DFT results

rVV10 gives an atomically thin sheet of Mg2NiBr6 (C2/m, #12) (1-layer-thick film) a ΔHf of -1.33 eV atom⁻¹.

r²SCAN predicts that the (010) surface plane of Sc4BBr3Cl2 (C2/m, #12) (t_film = 3.6 Å) has an average nearest-neighbor distance ⟨dNN⟩ of 2.433 angstrom, a film thickness (nucleus to nucleus) of 3.724 angstrom and a closest atom–atom distance of 2.218 angstrom.

r²SCAN+rVV10 gives Mn4InCo7Si4 (Amm2, #38) (middle one of the dopant pairs) a DOS within ~0.4 eV of EF of 0.289 states/eV per atom, a near-EF spin polarization of 30.44 %, a net magnetic moment of the simulation cell (spin only) of 44.01 Bohr magnetons and a largest local magnetic moment (spin contribution) of 3.423 Bohr magnetons.

MACE-MPA-0 (machine-learned potential) predicts that La8Co3Pd (R-3m, #166) has a ΔHf of -0.22 eV atom⁻¹.